MgBa₂PoO₆ (Fm3̄m); r2SCAN with spin–orbit coupling; SOC-induced valence-band spin splitting: 0.00 meV; valence-band linear Rashba/Dresselhaus spin-splitting coefficient: 0.00 eV Å; conduction-band spin splitting: 0.00 meV; CB spin-splitting coefficient α: 0.00 eV Å
AuGdSrSe₃ (Cmcm); r2SCAN+rVV10; average Bader volume of Sr: 19.3 Å³; average Bader volume of Gd: 17.0 Å³; average Bader volume of Au: 23.4 Å³; average Bader volume of Se: 30.7 Å³